When the Si_C defect near the SiO2/4H-SiC interface, polar-face model 3 (site bound to 4 Si in 4H-SiC, 6.4 Å from interface 1, where its (0001) silicon face meets SiO2) is calculated with r²SCAN (remark: one site in one model; one charge is only metastable; the same calculation in HSE06 missed its lab check), the transition level above valence band of 4H-SiC (+2/+1) is -0.27 eV.